Computed values

harmonic transition-state theory on rev-vdW-DF2 gives the reaction AlCpCl* → Al(Cp)* + Cl* on Al-terminated RuAl(100) (remark: this method missed its lab check on barriers; a lower minimum than the products' lies just after the saddle) a log10 kb (s⁻¹ per site, unit coverages) at 300 °C of 11.4.
harmonic transition-state theory on RPBE//rev-vdW-DF2 gives hydrogen abstraction from N2H4* by hfac* yielding NH2NH* and Hhfac* on the (111) face of iridium (Hhfac: hexafluoroacetylacetone (enol), hfac: hexafluoroacetylacetonate) a log10 kb (s⁻¹ per site, unit coverages) at 300 °C of 10.4.
harmonic transition-state theory on RPBE//rev-vdW-DF2 gives the reaction MoO(NH3)Cl4* → MoOCl4* + NH3* on Mo/N-terminated β-Mo2N(001) (remark: the program warned about an electronic state; only an estimate, as no saddle converged; further bonds break past the saddle) a log10 kb (s⁻¹ per site, unit coverages) at 300 °C of -0.7.
harmonic transition-state theory on optB88-vdW//rev-vdW-DF2 predicts that splitting of surface-bound SiCl2OC(CH3)(CHC(CH3)(O)) into acac* and SiCl2* on the Ni/Si-terminated (111) facet of NiSi (acac: acetylacetonate) (remark: the same calculation in rev-vdW-DF2 missed its lab check on barriers) has a log10 kb (s⁻¹ per site, unit coverages) at 300 °C of 4.7.
harmonic transition-state theory on r2SCAN+rVV10//rev-vdW-DF2 predicts that the elementary step Al(CH3)3I* + TiI3* → Al(CH3)2I* + Ti(CH3)I3* on Al-terminated Al3Ti(110) (remark: the same calculation in rev-vdW-DF2 missed its lab check on barriers; an adsorbate has partly split; may include the slab's own magnetism; only an estimate, as no saddle converged) has a log10 kb (s⁻¹ per site, unit coverages) at 300 °C of 5.4.
harmonic transition-state theory on RPBE//rev-vdW-DF2 gives SiI3CH3(ads) → SiI2CH3(ads) + I(ads) on Si-terminated NbSi2(10-12) a log10 kb (s⁻¹ per site, unit coverages) at 300 °C of -0.4 and a log10 of the reactive sticking coefficient at 300 °C of -11.2.
harmonic transition-state theory on optB88-vdW//rev-vdW-DF2 predicts that the reaction HCl* → Cl* + H* on Si-terminated ZrSi2(021) (axes c < a < b) (remark: the same calculation in rev-vdW-DF2 missed its lab check on barriers; the saddle is mainly another motion than the bond's breaking) has a log10 kb (s⁻¹ per site, unit coverages) at 300 °C of -3.4 and a log10 of the reactive sticking coefficient at 300 °C of -0.2.
harmonic transition-state theory on r2SCAN+rVV10//rev-vdW-DF2 gives the reaction SiH2Cl2* → SiH2Cl* + Cl* on Si-terminated C54-TiSi2(111) precovered with 17.6 Ti per nm² (1.36 nm² cell) (remark: the same calculation in rev-vdW-DF2 missed its lab check on clean surfaces' barriers; the program warned about an electronic state; an adsorbed state may be short-lived; no saddle, as the path falls straight to the products; may be too fast, as any rise to the separated fragments isn't counted; a reactant or product has no intact minimum; further bonds break past the saddle) a log10 kb (s⁻¹ per site, unit coverages) at 300 °C of -23.8.
harmonic transition-state theory on r2SCAN+rVV10//rev-vdW-DF2 predicts that SiI3* → SiI2* + I* on the Si-terminated tetragonal MoSi2(112) surface (remark: the same calculation in rev-vdW-DF2 missed its lab check on barriers; a pose with a barely broken bond is lower) has a log10 kb (s⁻¹ per site, unit coverages) at 300 °C of 4.7.
harmonic transition-state theory on RPBE//rev-vdW-DF2 predicts that the dissociation of SiH3OC(CH3)(CHC(CH3)(O))* into acac* and SiH3* on Si-terminated CoSi2(111) (acac: acetylacetonate) has a log10 kb (s⁻¹ per site, unit coverages) at 300 °C of 1.5 and a log10 of the reactive sticking coefficient at 300 °C of -12.5.
harmonic transition-state theory on RPBE//rev-vdW-DF2 predicts that the reaction H2* → 2 H* on Al-terminated θ-CuAl2(001) precovered with 15.7 Al per nm² (supercell area of 1.46 nm²) (remark: the surface itself rearranges) has a log10 kb (s⁻¹ per site, unit coverages) at 300 °C of 5.0 and a log10 of the reactive sticking coefficient at 300 °C of -8.4.
harmonic transition-state theory on optB88-vdW//rev-vdW-DF2 gives SiH(CH3)2(a) → Si(CH3)2(a) + H(a) on the Ni(111) facet (remark: the same calculation in rev-vdW-DF2 missed its lab check on barriers) a log10 kb (s⁻¹ per site, unit coverages) at 300 °C of 11.1.
harmonic transition-state theory on r2SCAN+rVV10//rev-vdW-DF2 predicts that cyclo[C(C(C)(CH2))CCHC(CH2)CHCH](ads) + O(ads) → cyclo[C(C(C)(CH2))CCC(CH2)CHCH](ads) + OH(ads) on Ru(10-15) (remark: the same calculation in rev-vdW-DF2 missed its lab check on barriers) has a log10 kb (s⁻¹ per site, unit coverages) at 300 °C of 2.0.
harmonic transition-state theory on RPBE//rev-vdW-DF2 gives CCHCHCCHC* dissociation into CCHCHC* and CHC* on N-precovered Rh(111) (4.0 N/nm²) (supercell area of 1.01 nm²) a log10 kb (s⁻¹ per site, unit coverages) at 300 °C of 2.3.
harmonic transition-state theory on r2SCAN+rVV10//rev-vdW-DF2 gives the reaction Ti(CH3CH(CH3)OH)(CH3CH(CH3)O)(NH)* → Ti(CH3CH(CH3)O)(NH)* + CH3CH(CH3)OH* on N/Ti-terminated TiN(100) (remark: the same calculation in rev-vdW-DF2 missed its lab check on barriers; a lower minimum than the products' lies just after the saddle) a log10 kb (s⁻¹ per site, unit coverages) at 300 °C of 11.6.
harmonic transition-state theory on rev-vdW-DF2 gives SiH3OCH3(ads) → SiH2OCH3(ads) + H(ads) on Si-terminated TaSi2(10-12) (remark: this method missed its lab check on barriers; the surface itself rearranges) a log10 kb (s⁻¹ per site, unit coverages) at 300 °C of 7.9.
harmonic transition-state theory on r2SCAN+rVV10//rev-vdW-DF2 gives BBB* ⟶ B2* + B* at the Si-terminated (011) facet of PtSi (lattice constants b < a < c) (remark: the same calculation in rev-vdW-DF2 missed its lab check on barriers; the surface itself rearranges; a lower minimum than the products' lies just after the saddle) a log10 kb (s⁻¹ per site, unit coverages) at 300 °C of 10.4.
harmonic transition-state theory on optB88-vdW//rev-vdW-DF2 predicts that Al(CH3)3* → Al(CH3)2* + CH3* on the Al/Sc-terminated Al3Sc(111) surface with 16.4 preadsorbed Al atoms/nm² (supercell area of 1.16 nm²) (remark: the same calculation in rev-vdW-DF2 missed its lab check on clean surfaces' barriers; the surface itself rearranges; the layer rearranges into a lower form than its reference; an adsorbed state may be short-lived; only an estimate, as no saddle converged) has a log10 kb (s⁻¹ per site, unit coverages) at 300 °C of 9.1.
harmonic transition-state theory on rev-vdW-DF2 gives the reaction NiCl2* + Al* → AlCl* + NiCl* on Al/Ni-terminated NiAl(110) (remark: this method missed its lab check on barriers; a lower minimum than the products' lies just after the saddle) a log10 kb (s⁻¹ per site, unit coverages) at 300 °C of 3.5.
harmonic transition-state theory on rev-vdW-DF2 gives the reaction Mo(CH3C(CH2)(CH3)N)((CH3)3CN)Cl2* → Mo((CH3)3CN)Cl2* + CH3C(CH2)(CH3)N* on Mo(110) (remark: this method missed its lab check on barriers; a bond is so stretched that an adsorbate may be little more than its pieces; the barrier may be far too high, as the path may not begin at the reactant's lowest pose; further bonds break past the saddle) a log10 kb (s⁻¹ per site, unit coverages) at 300 °C of 6.3.
harmonic transition-state theory on RPBE//rev-vdW-DF2 predicts that SiBr3CH3(a) → SiBr2CH3(a) + Br(a) on the W(110) facet has a log10 kb (s⁻¹ per site, unit coverages) at 300 °C of -9.6 and a log10 of the reactive sticking coefficient at 300 °C of -8.5.
harmonic transition-state theory on optB88-vdW//rev-vdW-DF2 gives the reaction Al(CH3)2Cl2* → Al(CH3)2Cl* + Cl* on Al/Co-terminated CoAl(110) (remark: the same calculation in rev-vdW-DF2 missed its lab check on barriers) a log10 kb (s⁻¹ per site, unit coverages) at 300 °C of 11.8.
harmonic transition-state theory on optB88-vdW//rev-vdW-DF2 predicts that the surface reaction Ta(NH)I5(ads) + H(ads) → Ta(NH)I4(ads) + HI(ads) on N-terminated ε-TaN(10-11) (remark: the same calculation in rev-vdW-DF2 missed its lab check on barriers; the barrier may be far too high, as the path may not begin at the reactant's lowest pose; probably too high; only an estimate, as no saddle converged) has a log10 kb (s⁻¹ per site, unit coverages) at 300 °C of -16.3.
harmonic transition-state theory on RPBE//rev-vdW-DF2 gives the reaction CH3N(CH)CH3* → CH3N(C)CH3* + H* on Co(0001) a log10 kb (s⁻¹ per site, unit coverages) at 300 °C of 3.2.